1. the fifth transition state in the aqueous oxidation of the Ge-Si bond of GeH(OH)2-SiH3 (a cluster model of SiGe) by H2O2 with F⁻, 3 further explicit waters, etchant at 1 mol/L, its parts already together, multistep oxidation; at this point: Ge-O forms, O-O breaks and 2 H transfers: B3LYP-D4/C-PCM internuclear distance of the scissile Ge–Si bond to the leaving group 2.891 angstrom, magnitude of the imaginary wavenumber 174 cm⁻¹, r(Ge–O, forming) 2.519 angstrom, bond angle between the attacking and departing groups 36 °
2. second intermediate in the aqueous oxidation of the Ge-Si bond of Ge(OH)F2-SiH3 (a cluster model of SiGe) by HO2⁻, 3 further explicit waters, etchant at 1 mol/L, multistep oxidation; at this point: with the bond broken and nothing in its place: B3LYP-D4/C-PCM internuclear distance of the scissile Ge–Si bond to the leaving group 5.181 angstrom
3. the first transition state in the aqueous cleavage of the Ge-Si bond of GeH2(SiH3)-SiH3 (a cluster model of SiGe) by HF, 1 further explicit water, etchant at 1 mol/L, direct path with no adduct; at this point: Ge-F forms, Ge-Si breaks and H transfer: B3LYP-D4/C-PCM internuclear distance of the scissile Ge–Si bond to the leaving group 3.160 angstrom, magnitude of the imaginary wavenumber 134 cm⁻¹, r(Ge–F, forming) 1.909 angstrom, bond angle between the attacking and departing groups 78 °
4. the transition state in the aqueous cleavage of the Ge-Si bond of GeH(SiH3)2-SiH3 (a cluster model of SiGe) by water (helped by H3PO4), 3 further explicit waters, etchant at 1 mol/L, direct path with no adduct; at this point: Ge-O forms, Ge-Si breaks and 2 H transfers: B3LYP-D4/C-PCM internuclear distance of the scissile Ge–Si bond to the leaving group 3.296 angstrom, magnitude of the imaginary wavenumber 1005 cm⁻¹, r(Ge–O, forming) 1.996 angstrom, bond angle between the attacking and departing groups 176 °